DFT results

Task: estimate the r²SCAN+U result for rhombohedral Li2MgMnF6 (space group R3, No. 146).
Answer: electron mass (in the ab plane) 0.61 m_e and electron mass (along c) 0.60 m_e

Q: What does r²SCAN+rVV10 give for orthorhombic Ca(NH3)2Cl2 (space group Imma, No. 74)?
A: The electron mass (along b) is 0.46 m_e, the electron mass (along a) is 0.46 m_e and the electron mass (along c) is 0.47 m_e.

Task: estimate the r²SCAN+rVV10 result for Bi2Te7Cl8 (space group P-1).
Answer: electron mass (along a) 0.39 m_e and electron mass (at 5° from c) 31 m_e

Task: estimate the r²SCAN+U+rVV10 result for monoclinic Li2MnBr5 (space group Cm, No. 8).
Answer: electron mass (along b) 0.36 m_e, electron mass (at 8° from a) 2.0 m_e and electron mass (at 8° from the normal to the ab plane) 25 m_e

Task: estimate the r²SCAN+U result for LiCoRuF6 (space group P-31c).
Answer: electron mass (along c) 7.1 m_e

Task: estimate the r²SCAN result for triclinic Na2HfGe2O7 (space group P-1, No. 2).
Answer: electron mass (at 15° from the normal to the ab plane) 0.43 m_e, electron mass (at 12° from a) 0.45 m_e and electron mass (at 16° from b) 0.50 m_e

Task: estimate the r²SCAN result for orthorhombic LaSiP3 (space group Pna2_1, No. 33).
Answer: electron mass (along a) 0.40 m_e, electron mass (along c) 0.77 m_e and electron mass (along b) 6.7 m_e

Task: estimate the r²SCAN+rVV10 result for Li3PmHo2Te6 (space group C2/m).
Answer: electron mass (along a) 0.36 m_e, electron mass (along b) 0.36 m_e and electron mass (normal to the ab plane) 0.47 m_e

Q: What does r²SCAN+U give for tetragonal Ca2CoSi2O7 (space group P-42_1m, No. 113)?
A: The electron mass (in the ab plane) is 0.48 m_e and the electron mass (along c) is 0.55 m_e.

Task: estimate the r²SCAN+U result for hexagonal yttrium orthoferrite (space group P6_3cm, No. 185).
Answer: electron mass (in the ab plane) 4.4 m_e

Task: estimate the r²SCAN result for trigonal Ba3Ge6O12N2 (space group P-3, No. 147).
Answer: electron mass (in the ab plane) 0.41 m_e and electron mass (along c) 0.46 m_e

Q: What does r²SCAN give for monoclinic MgWTe3O12 (space group P2, No. 3)?
A: The electron mass (along b) is 0.81 m_e, the electron mass (at 2° from the normal to the ab plane) is 0.82 m_e and the electron mass (at 2° from a) is 1.4 m_e.

Task: estimate the r²SCAN+rVV10 result for C8H18N2NiS2 (space group Pc).
Answer: electron mass (along c) 3.4 m_e and electron mass (normal to the bc plane) 11 m_e

Q: What does r²SCAN+U give for Ba2SrCr2O6 (space group I4/mmm)?
A: The electron mass (in the ab plane) is 0.56 m_e.

Task: estimate the r²SCAN+U result for monoclinic CeCrF5 (space group C2/c, No. 15).
Answer: electron mass (along c) 7.5 m_e and electron mass (normal to the bc plane) 14 m_e

Q: What does r²SCAN give for monoclinic RhSnTe (space group P2_1/c, No. 14)?
A: The electron mass (at 4° from [10−1]) is 0.29 m_e, the electron mass (along b) is 0.35 m_e and the electron mass (at 5° from [101]) is 0.55 m_e.

Q: What does r²SCAN give for rhombohedral Li8PuS6 (space group R-3, No. 148)?
A: The electron mass (in the ab plane) is 12 m_e.

Task: estimate the r²SCAN+rVV10 result for tetragonal silver tungsten sulfide (space group I-42m, No. 121).
Answer: electron mass (in the ab plane) 2.6 m_e and electron mass (along c) 1.3 m_e

Q: What does r²SCAN+rVV10 give for hexagonal NaSrBi (space group P-62m, No. 189)?
A: The electron mass (in the ab plane) is 0.10 m_e and the electron mass (along c) is 0.085 m_e.

Q: What does r²SCAN give for triclinic LaNbO3(TeO3) (space group P-1, No. 2)?
A: The electron mass (at 24° from the normal to the ac plane) is 3.6 m_e, the electron mass (at 5° from c) is 7.3 m_e and the electron mass (at 26° from a) is 9.6 m_e.

Task: estimate the r²SCAN result for orthorhombic CuPtRhS4 (space group Imma, No. 74).
Answer: electron mass (along b) 0.39 m_e, electron mass (along a) 0.47 m_e and electron mass (along c) 0.61 m_e

Task: estimate the r²SCAN result for Ba3WO5Br2 (space group Cmcm).
Answer: electron mass (along a) 1.8 m_e and electron mass (along c) 2.3 m_e

Task: estimate the r²SCAN+rVV10 result for K2YbMgP2 (space group P-4m2).
Answer: electron mass (in the ab plane) 0.46 m_e and electron mass (along c) 0.58 m_e

Q: What does r²SCAN+rVV10 give for orthorhombic Cs2CaZnAs2 (space group Ibam, No. 72)?
A: The electron mass (along a) is 0.38 m_e, the electron mass (along c) is 0.48 m_e and the electron mass (along b) is 0.96 m_e.